First-principles data

According to HSE06, B4BiPSb2 [R3m, no. 160] (remark: without LO-TO splitting) has a highest zone-center phonon of 757 cm⁻¹. According to PBEsol, YSc2AlN4 [R3m] has a lowest optical phonon at the zone centre (negative if imaginary) of 122.1 cm⁻¹.